DFT results

crystal  symmetry  case  theory  remark  result
Au₂InBi  Pmmn  -  r²SCAN  -  electric field gradient (EFG) Vzz at gold nuclei -16.8 ×10²¹ V/m²; Au-site field-gradient asymmetry parameter 0.03; absolute value of the nuclear quadrupole coupling constant of gold 223 MHz; max. NQR freq. (Au) 111 MHz
amorphous La2O3  -  C on La's site, mean over sites  HSE06  this method failed its lab check; a learned potential made the glass  (0/+) donor level above the valence band 4.12 eV; (0/+) donor level below the conduction band 0.63 eV; (-/0) acceptor level above the valence band 2.71 eV; (-/0) acceptor level below the conduction band 2.04 eV; (-/+) transition level above the valence band 3.42 eV; (-/+) transition level below the conduction band 1.34 eV
tetragonal lanthanum niobate  -  Cl_O  r2SCAN with HSE06 band edges  further charges may be stable  (0/+) donor level below the conduction band 1.51 eV
Cs₂OsI₂Cl₄  I4/mmm  recoil-free γ-ray resonance absorption by osmium-189  r2SCAN+rVV10  -  Os quadrupole interaction eQV_zz 24.02 mm/s; electric field gradient (EFG) Vzz at osmium nuclei 33.7 ×10²¹ V/m²; Os-site field-gradient asymmetry parameter 0.17
K2Zn2Si8O19  C2  at 300 K  r²SCAN  -  wavenumber below which vibrational modes carry 50% of the heat current 77 1/cm
Ti₃W(PO₄)₆  R3  at 300 K  r²SCAN  -  κL along a 1.6 W m⁻¹ K⁻¹; lattice thermal conductivity κl in the b direction 1.6 W m⁻¹ K⁻¹
MnNi₆In  P4/mmm  -  r2SCAN + spin-orbit coupling  -  magneto-crystalline anisotropy energy density K_MCA -0.017 MJ/m³; E_MCA -0.0017 meV per magnetic atom
Al(111) on LaOBr(001) (matlockite structure)  -  -  r2SCAN+rVV10  -  interfacial spacing d 3.53 Å
Rh₂CrSn  P4/mmm  -  r2SCAN + spin-orbit coupling  -  Cr orbital moment for magnetization along the c axis 0.009 Bohr magnetons; Cr orbital moment for magnetization along the a axis 0.016 Bohr magnetons
silica (SiO₂)  P2₁/c  -  r²SCAN  -  Si RMS displacement per axis at 298 K 0.092 Å; O RMS displacement per axis at 298 K 0.133 Å
CuPdS4  P-1  -  r2SCAN+rVV10  -  electric field gradient (EFG) Vzz at copper nuclei -0.55 ×10²¹ V/m²; Cu-site field-gradient asymmetry parameter 0.62; absolute value of the nuclear quadrupole coupling constant of copper 2.93 MHz; max. NQR freq. (Cu) 1.56 MHz
strontium metaborate (SrB₂O₄)  Pbcn  at 300 K  r²SCAN  -  percentage share of four-phonon interactions in the scattering of heat-conducting phonons 13; coherence contribution to lattice thermal conductivity in percent 5
Ba₂Ag₃AuGa₄  P-4m2  -  r²SCAN  -  Ba-site field-gradient asymmetry parameter 0.10; electric field gradient (EFG) Vzz at gold nuclei 13.9 ×10²¹ V/m²; Au-site field-gradient asymmetry parameter 0.00
Rb₂CaNp₃O₁₂  C2/m  -  HSE06  -  computed bandgap 2.52 eV
Fe₂NiPt₆  Fmmm  -  r2SCAN + spin-orbit coupling  -  magneto-crystalline anisotropy energy density K_MCA 2.19 MJ/m³; E_MCA 0.58 meV per magnetic atom; magnetic anisotropy field HK 6.1 T; κ (magnetic hardness) 1.84; theoretical (BH)_max 161 kJ/m³
tetragonal rutile tin dioxide  -  Bᵢ  HSE06  further charges may be stable  (2+/3+) triple donor level above the valence band 2.62 eV; (2+/3+) triple donor level below the conduction band 0.22 eV; (+/2+) double donor level above the valence band 2.74 eV; (+/2+) double donor level below the conduction band 0.10 eV; (0/+) donor level above the valence band 2.81 eV; (0/+) donor level below the conduction band 0.03 eV